{"formula": "AlGa3InAs5", "sg": "Cm, monoclinic", "case": "(010) surface, film 8.3 angstroms in thickness", "xc": "PBE", "average nearest-neighbor distance [angstrom]": 2.493, "film thickness t from the outermost nuclear positions [angstrom]": 6.847, "shortest nearest-neighbor distance [angstrom]": 2.455}
{"formula": "ZnCeSbO", "sg": "P4/nmm, tetragonal", "case": "(100) surface, film 8.2 angstroms in thickness", "xc": "PBEsol", "average nearest-neighbor distance [angstrom]": 2.417, "film thickness t from the outermost nuclear positions [angstrom]": 6.702, "shortest nearest-neighbor distance [angstrom]": 2.166}
{"formula": "Ni2CoSi6", "sg": "I4/mmm, tetragonal", "case": "(100) surface, film 7.6 angstroms in thickness", "xc": "PBE", "average nearest-neighbor distance [angstrom]": 2.322, "film thickness t from the outermost nuclear positions [angstrom]": 5.865, "shortest nearest-neighbor distance [angstrom]": 2.272}
{"formula": "anatase (TiO2)", "case": "(110) surface, film 5.3 angstroms in thickness", "xc": "PBEsol", "average nearest-neighbor distance [angstrom]": 1.815, "film thickness t from the outermost nuclear positions [angstrom]": 4.369, "shortest nearest-neighbor distance [angstrom]": 1.788}